Q: What does HSE06 give for AlSiP [R3m]?
A: The computed E_g (direct) is 2.633 eV.

Task: estimate the LDA result for RbLi2Sb [R3m, No. 160].
Answer: computed E_g (direct) 0.263 eV

Task: estimate the B3PW91 result for NaAlS2 [I-4m2, No. 119].
Answer: computed E_g (direct) 4.412 eV

Q: What does rev-vdW-DF2 give for Zn2SnGeO6 [R3, No. 146]?
A: The computed E_g (direct) is 2.092 eV.

Q: What does HSE06 give for In2Al2P3As [R3m, No. 160]?
A: The computed E_g (direct) is 1.668 eV.

Q: What does WC give for Ba2ReH7 [Cm, No. 8] (-1.6% (001) biaxial strain)?
A: The computed E_g (direct) is 1.570 eV.

In the lab, unstrained ZnS (4H, P63mc) shows a band gap of 3.85 eV.
Q: What does HSE06 give for 4H-ZnS (-1% uniaxial deformation along [0001])?
A: The computed E_g (direct) is 3.335 eV, the energy relative to the unstrained structure is 0.528 meV/atom and the σ (uniaxial, tension positive) is -0.517 GPa.

Q: What does r2SCAN+SOC give for MgBeHg2S4 [I-42m, No. 121]?
A: The computed E_g (direct) is 1.516 eV.

In experiments on unstrained AgGaTe2 (chalcopyrite, I-42d), the band gap is 1.31 eV (300 K, direct).
Task: estimate the HSE06 result for chalcopyrite AgGaTe2 (sheared by +2.4% between the [100] and [001] axes).
Answer: computed E_g (direct) 1.169 eV, energy relative to the unstrained structure 1.382 meV/atom and σ_shear 0.597 GPa

Task: estimate the DD-r2SCANH result for TaIrSi [F-43m, No. 216] (-2.25% equibiaxial strain in (001), other strain components zero).
Answer: computed E_g (direct) 1.881 eV

Q: What does GW (G0W0 from HSE06) give for CaMgBiBr [R-3m, No. 166]?
A: The computed E_g (direct) is 2.323 eV.

Q: What does HSE06 give for Ga4BAs5 [R3m, No. 160] (-0.5% uniaxial deformation along [11-20])?
A: The computed E_g (direct) is 0.625 eV, the energy relative to the unstrained structure is 0.219 meV/atom and the σ (uniaxial, tension positive) is -0.666 GPa.

In the lab, unstrained HgS (red HgS, P3121) shows a band gap of 2.1 eV.
Task: estimate the mTASK result for cinnabar (HgS) (+1.6% (11-20) biaxial strain).
Answer: computed E_g (direct) 2.618 eV

Task: estimate the HSE06 result for Pb2BiInS5 [Cmc21, No. 36] (lattice fixed to that of Ba2BiInS5).
Answer: computed E_g (direct) 2.200 eV

Task: estimate the PBEsol result for Ca4PAsBr2 [P2/m].
Answer: computed E_g (direct) 1.312 eV

Q: What does HSE06 give for SnGeS4 [I-4, No. 82] (+1.5% (100) biaxial strain)?
A: The computed E_g (direct) is 3.327 eV.